adsorbate-free Cu(111), reaction W(CO)5* → W(CO)4* + CO* (further dissociation; following W(CO)6 → W(CO)5* + CO*; the grafted W is bonded to four Cu of the surface), 0.88 nm² surface cell
functional: r²SCAN+rVV10
zero-point energy difference between transition state and initial state: -0.03 eV
change in zero-point energy on reaction: -0.04 eV

hydroxylated monoclinic HfO2(-111), with 2.3 terminal OH and 2.3 bridging OH per nm², reaction O-Co(C5H5)* + H2O → O-Co(OH)* + CpH (co-reactant's ligand exchange; following O-H* + CoCp2 → O-Co(C5H5)* + CpH; the grafted Co is bonded to two O of the surface), 1.31 nm² cell
functional: r²SCAN+rVV10
ΔZPE‡ (transition state minus adsorbed state): -0.12 eV
zero-point correction to ETS, with the separated reactants as the zero of energy: -0.02 eV
change in the pre-reaction adsorption energy on including ZPE: 0.10 eV
ZPE(separated products) − ZPE(separated reactants): 0.03 eV

non-crystalline SiO₂ with 4.1 F atoms per square nanometre, etch step (*O)SiF3 + CF3(g) → *O• + SiF3(CF3)(g) (CF3• breaking the last Si-O back bond, from the Si side; once the site has reacted with 1 HF), site with one Si atom initially bonded to three F (1.56, 1.56, 1.57 Å) and one O (1.60 Å), 1.45 nm² surface cell
functional: r²SCAN+rVV10
remark: one patch of a glass that a learned potential made; one site of one small amorphous model; the surface is metastable, as it has a lower form
zero-point energy correction to the activation barrier, relative to the adsorbed state: -0.04 eV
ZPE(TS) − ZPE(separated reactants): -0.02 eV
ZPE contribution to the adsorption energy of the unreacted adsorbed state: 0.02 eV
ZPVE correction to ΔE_rxn (separated products relative to separated reactants): -0.03 eV

bare anatase TiO₂(001) surface, etch step CH3Cl(g) → CH3 (on 1 O) + Cl (on 1 Ti), with the surface's Ti-O parted (CH3Cl breaking its C-Cl bond), 1.28 nm² surface cell
functional: r²SCAN+rVV10
remark: the surface is metastable, as it has a lower form
zero-point energy correction to the activation barrier, relative to the adsorbed state: -0.02 eV
ZPE(TS) − ZPE(separated reactants): 0.02 eV
ZPE contribution to the adsorption energy of the unreacted adsorbed state: 0.04 eV
zero-point energy correction to the reaction energy, from separated reactants to product: 0.04 eV